Computed values

formula; functional; remark; site-to-site jump frequency per path along the easiest direction at 25 °C [s⁻¹]; site-to-site jump frequency per path along the easiest direction at 100 °C [s⁻¹]; site-to-site jump frequency per path along the easiest direction at 250 °C [s⁻¹]; site-to-site jump frequency per path along the easiest direction at 400 °C [s⁻¹]
single Ru atom adsorbed on a pseudomorphic Ni bilayer on Cu(100); transition-state theory on r2SCAN+rVV10 with PBEsol's prefactor; "not checked against measurements; the added element's arrangement is assumed"; 0.032; 21; 33000; 1.9e+06